Simulation summary

Compound; Symmetry; System; Theory; Remark; Result
binding of neutral C₃H₇NO₃ to [Hf(OH)₄(H₂O)₂] in water yielding [Hf(C₃H₆NO₃)(OH)₃(H₂O)] and 2 H₂O; -; ligand, in any protonation state: L-serinate; ωB97M-V/SMD//B3LYP-D4 with no outer waters; not checked against measurements, and ωB97M-V/SMD's mean absolute error on binding constants is 9.3 log units; "logarithmic equilibrium constant log K at 25 °C 3.8; ΔG° of reaction at 25 °C -21.8 kJ mol⁻¹"
Hf on the Si site near the interface of SiO₂ on Si₃N₄; -; site with 1 N and 3 O neighbors in amorphous SiO₂, 1.3 Å away from interface 2; r²SCAN; "one site in one model; shallow levels aren't counted"; q for E_VBM ≤ E_F ≤ E_CBM in a-Si₃N₄ 0.00 e
Co(0001) clean surface; -; reaction TaCl5 → TaCl4* + Cl* (dissociative adsorption), 0.84 nm² slab cell; RPBE//r2SCAN+rVV10; r2SCAN+rVV10 missed its lab check on barriers; "E_a (relative to the adsorbed state) 0.08 eV; transition state energy with respect to the isolated reactants -0.45 eV; barrier for the reverse reaction 0.31 eV"
RuSi; Pm-3m; I trapped at a vacancy of Si, I next to 8 Ru and 6 Si; r²SCAN; -; "lowest of the three local vibrational mode energies of I (host atoms fixed) 23 meV; I vibrational energy ħω (middle of three modes, frozen host lattice) 23 meV; highest vibrational mode energy ħω of I (host atoms fixed) 23 meV"